{"formula": "(001)-oriented polar orthorhombic Hf0.5Zr0.5O2 (space group Pca2_1) between short-circuited (110)-oriented molybdenum electrodes", "case": "8 cation planes thick, ordered alloy, bcc Mo strained to fit the film, abrupt single-domain model, polarization counted from cubic fluorite, with Hf in place of all the outermost cations at its top interface, polarized away from the top interface, planes counted from the interface that the polarization points away from", "xc": "r²SCAN+rVV10", "remark": "not checked against measurements", "density of states at the Fermi level in cation plane 1 [per eV per cation]": 0.089, "density of states at the Fermi level in cation plane 2 [per eV per cation]": 0.0048, "density of states at the Fermi level in cation plane 3 [per eV per cation]": 0.00025, "density of states at the Fermi level in cation plane 4 [per eV per cation]": 2e-05, "density of states at the Fermi level in cation plane 5 [per eV per cation]": 4.1e-05, "density of states at the Fermi level in cation plane 6 [per eV per cation]": 0.00058}
{"formula": "wurtzite AlN(0001) capacitor with short-circuited W(110) electrodes", "case": "8 cation planes thick, bcc W strained to fit the film, abrupt single-domain model, polarized from bottom to top, with one N vacancy in the layer of cation plane 7 from the bottom, one per 42 Å², neutral cell, planes counted from the interface that the polarization points away from", "xc": "r²SCAN+rVV10", "remark": "not checked against measurements", "density of states at the Fermi level in cation plane 1 [per eV per cation]": 0.012, "density of states at the Fermi level in cation plane 2 [per eV per cation]": 0.00095, "density of states at the Fermi level in cation plane 3 [per eV per cation]": 0.00011, "density of states at the Fermi level in cation plane 4 [per eV per cation]": 2.6e-05, "density of states at the Fermi level in cation plane 5 [per eV per cation]": 0.00014, "density of states at the Fermi level in cation plane 6 [per eV per cation]": 0.00087}
{"formula": "polar Pca2_1 Hf0.5Zr0.5O2(001) slab between the Ti faces of two TiN(111) electrodes shorted together", "case": "8 cation planes thick, ordered alloy, rock-salt TiN strained to fit the film, abrupt single-domain model, polarization counted from cubic fluorite, with Zr in place of all the outermost cations at its top interface, polarized away from the top interface, planes counted from the interface that the polarization points away from", "xc": "r²SCAN+rVV10", "remark": "not checked against measurements; the film became distorted at an interface", "density of states at the Fermi level in cation plane 1 [per eV per cation]": 0.20, "density of states at the Fermi level in cation plane 2 [per eV per cation]": 0.016, "density of states at the Fermi level in cation plane 3 [per eV per cation]": 0.0018, "density of states at the Fermi level in cation plane 4 [per eV per cation]": 0.00031, "density of states at the Fermi level in cation plane 5 [per eV per cation]": 0.0012, "density of states at the Fermi level in cation plane 6 [per eV per cation]": 0.014}
{"formula": "wurtzite Al0.67Sc0.33N(0001) capacitor with short-circuited Pt(111) electrodes", "case": "8 cation planes thick, ordered alloy with zigzag chains of the rarer cation, fcc Pt strained to fit the film, single domain, with In in place of all the outermost cations at its top interface, polarized toward the top interface, planes counted from the interface that the polarization points away from", "xc": "r²SCAN+rVV10", "remark": "not checked against measurements", "density of states at the Fermi level in cation plane 1 [per eV per cation]": 0.021, "density of states at the Fermi level in cation plane 2 [per eV per cation]": 0.0023, "density of states at the Fermi level in cation plane 3 [per eV per cation]": 0.00037, "density of states at the Fermi level in cation plane 4 [per eV per cation]": 0.00024, "density of states at the Fermi level in cation plane 5 [per eV per cation]": 0.00082, "density of states at the Fermi level in cation plane 6 [per eV per cation]": 0.0023}